We ran DFT (LDA) on the (010) surface of WMo3 (space group Immm) (6.7 Å film) and found that its density of states within about 0.2 eV of the Fermi level is 0.977 states/eV per atom.